Computed values

HSE06 hybrid DFT gives interstitial Ti in cubic La2O3 [Ia-3] a Ti–O nearest-neighbour bond length for charge +4 of 1.80 Å, a Ti–O nearest-neighbour bond length for charge +3 of 1.92 Å, a Ti–O nearest-neighbour bond length for charge +2 of 2.04 Å, a Ti–O nearest-neighbour bond length for charge +1 of 2.34 Å and a Ti–O nearest-neighbour bond length for charge 0 of 2.28 Å.